{"formula": "tetragonal Cd2Zn2SeTe3", "sg": "P-4m2", "xc": "PBEsol", "electron effective mass [m_e]": 0.06}